{"compound": "Li2TaNbO6", "space_group": "#146", "system": "at 2.5 GPa", "method": "GGA-PBE", "remark": "doubtful", "electron band mass [m0]": 3.68}
{"compound": "InGa2N3", "space_group": "#8", "method": "GGA-PBE", "electron band mass [m0]": 0.08}
{"compound": "LiNbO3", "space_group": "C2/m", "system": "+1.6% uniaxial strain along [100]", "method": "SCAN", "remark": "doubtful", "electron band mass [m0]": 2.55}
{"compound": "Al6PAs5", "space_group": "Pm", "system": "-3% biaxial strain in the (001) plane", "method": "rSCAN", "electron band mass [m0]": 0.30}
{"compound": "TiC3O8", "space_group": "#5", "method": "mBJ", "remark": "doubtful", "electron band mass [m0]": 3.76}
{"compound": "Ga4Se3S", "space_group": "P3m1", "system": "+2.4% shear strain between [11-20] and [0001]", "method": "r2SCAN+D3(BJ)", "electron band mass [m0]": 0.20}
{"compound": "ZrSi5N8", "space_group": "#6", "method": "vdW-DF-C09", "electron band mass [m0]": 1.15}
{"compound": "InGaS2", "space_group": "P63mc", "method": "vdW-DF-cx", "electron band mass [m0]": 0.15}
{"compound": "Li2PNbS6", "space_group": "#146", "system": "-1% uniaxial strain along [1-100]", "method": "optB88-vdW", "electron band mass [m0]": 1.33}
{"compound": "LaBiAl2O6", "space_group": "P4/nbm", "method": "GGA-PBE", "electron band mass [m0]": 0.61}
{"compound": "Ge2CO6", "space_group": "#21", "method": "GGA-PBE", "electron band mass [m0]": 0.49}
{"compound": "Cd5S3Se2", "space_group": "Cm", "system": "+1.5% biaxial strain in the (001) plane", "method": "r2SCAN meta-GGA", "electron band mass [m0]": 0.12}